Calculated properties

DFT-r2SCAN run on melt-quenched amorphous InGaZnO4 (quench rate 270 K/ps), O atom (bonded to 2 Ga and 1 Zn at 1.88 to 2.00 Å), pristine, quenched model 7 (remark: such values missed their lab check; a learned potential made the glass) finished: quadrupole coupling C_Q of ¹⁷O = 4.88 MHz, field-gradient asymmetry η = 0.59